At the hybrid DFT (HSE06) level, the (Mg(Al) + Mg(Al)) complex in sapphire (Al2O3) (charge 0, spin 1, about Ci symmetry, nucleus: O with 2 Al at 1.84 to 1.96 Å and 2 Mg at 2.01 to 2.25 Å, with the most spin, mean of 2 alike) shows a net p spin on the atom (in its PAW sphere) of 0.595 electrons.

At the r2SCAN+rVV10 on rescaled r2SCAN geometries level, one S atom captured by the W monovacancy in WSi2 (space group I4/mmm) (S next to 5 Si) (remark: not checked against measurements) shows a binding energy of interstitial S to the vacancy (positive if they attract, without zero-point energy) of 5.23 eV and a binding energy of interstitial S to the vacancy (positive if they attract, with zero-point energy from r2SCAN) of 5.26 eV.

At the r2SCAN+rVV10 level, the reaction 1/2 I2(g) → I(surface) on initially clean Pt(111) after adsorption of 7.5 I atoms per nm² (0.80 nm² cell) (remark: this method missed its lab check; a rebuilt layer, which a real surface needn't reach; r2SCAN+rVV10's magnetism here may be an artefact) shows a mean reaction energy (from 5.0 per nm² up to this coverage) of -0.64 eV.

According to HSE06 ΔSCF on r2SCAN geometries, an O atom (neighbours Ga at 1.88 Å (which has 4 O), Zn at 1.98 Å (4 O), Zn at 2.04 Å (4 O), In at 2.48 Å (6 O)) in amorphous In-Ga-Zn oxide (In:Ga:Zn = 1:2:1) (defect-free, quenched sample 6) (remark: not checked against measurements; a learned potential made the glass) has a core-level O 1s binding-energy shift (relative to its element's mean in the defect-free film) of -0.01 eV.

According to PBEsol on HSE06 geometries, the (Mn(Ga) + V(Ga)) complex in wurtzite GaN (charge +1, spin 2, about C1 symmetry, nucleus: Ga with 4 N at 1.92 to 1.95 Å, 5.57 Å from the atom with the most spin) (remark: a state with opposed spins is lower; the ground state is unsure; the isotropic part lacks core polarization) has an isotropic ⁶⁹Ga hyperfine coupling a of -20.2 MHz and an axial ⁶⁹Ga hyperfine coupling b (A∥ = a + 2b) of -0.32 MHz.

At the HSE06 on r2SCAN+rVV10 geometries level, monoclinic (P21/c) Hf0.5Zr0.5O2 with Mg on 6.25% of the cation sites and compensating vacancies on 3.12% of the O sites (clamped to the polar phase's (111) plane at 0% biaxial strain, in its own lowest orientation, one quasi-random Hf15Zr15Mg2O62 cell) (remark: not checked against measurements; the monoclinic phase is strongly distorted) shows a highest filled level relative to the polar Pca21 film's (aligned at the anions) of -0.13 eV and a lowest empty level relative to the polar Pca21 film's (aligned at the anions) of 0.01 eV.

At the optB88-vdW//rev-vdW-DF2 level, the reaction Al(CH3)3* → Al(CH3)2* + CH3* on Al/Ni-terminated NiAl(110) precovered with 2.4 dmap per nm² (1.64 nm² cell, dmap: 1-dimethylamino-2-propoxide) (remark: the same calculation in rev-vdW-DF2 missed its lab check on clean surfaces' barriers; the layer has a lower arrangement that the search missed; the saddle has no imaginary mode on a rigid slab; it binds differently on the clean surface; the clean surface's cell may differ in width) shows an energy of the transition state less that on the clean surface, both relative to the gas of 0.46 eV.

At the DFT-LDA level, P42/nmc tetragonal Hf0.5Zr0.5O2, Be on 3.12% of cation sites, compensating O vacancies on 1.56% of O sites (clamped to the polar phase's (111) plane at 0% biaxial strain, in its own lowest orientation, one quasi-random Zr16Hf15BeO63 cell) (remark: the same calculation in r2SCAN+rVV10 missed its lab check) shows an energy relative to the polar Pca21 film of 6.8 meV per formula unit.

According to HISS, interstitial O near the interface of SiO2 on Si(001) (model 3) (2.4 Å into the amorphous SiO2 from interface 1, bonded to 2 Si at charge 0, bonded to 2 Si at charge -2) (remark: one site in one model; the defect moves or rebonds away from this site; its depth differs with its charge; the same calculation in HSE06 missed its lab check) has an effective correlation energy U (charge -1) of 0.85 eV.

At the harmonic transition-state theory on r2SCAN+rVV10//rev-vdW-DF2 level, the elementary step Ta(CH3O)4(NH)* → Ta(CH3O)4N* + H* on the N-terminated (10-11) surface of ε-phase TaN (remark: the same calculation in rev-vdW-DF2 missed its lab check on barriers) shows a log10 of the forward rate constant in s⁻¹ (200 °C) of 5.0, a log10 of the forward rate constant in s⁻¹ (300 °C) of 6.5, a log10 of the forward rate constant in s⁻¹ (400 °C) of 7.5 and a log10 of the backward rate constant in s⁻¹ (300 °C, per site at unit coverages) of -2.7.

At the DFT (r2SCAN) level, Sb(Y) in cubic Y2O3 (space group Ia-3) (on the Y site with 6 O neighbours at a mean 2.28 Å, net spin 0 μB at charge -2 and 1 μB at charge -3) (remark: it has rearranged away from the named sites; one charge is never the lowest (negative U); one vibration describes it poorly; one charge would lose its carrier to a band; the host also self-traps holes; from an extrapolated curve; such barriers missed their lab check, and real ones can be far lower) shows a Marcus capture barrier (hole capture at charge -3) of 1.12 eV.

According to PBEsol ΔSCF on r2SCAN+rVV10 geometries, a Si atom (in H6NSi3; bonded to 2 H and N, and to 3 Pd of the surface; one of 3 alike) of reacted trisilylamine (split into H6NSi3 (on Pd) and 3 × H (on Pd)) on bare Pd(111) (coverage 0.95 per nm²) (remark: not checked against measurements; other products may be lower) has a core-level Si 2p3/2 binding-energy shift (relative to Si bonded to 3 H and N in gaseous SiH3(NSi2H6), after adding the adsorbate-free surface's work function) of -1.52 eV.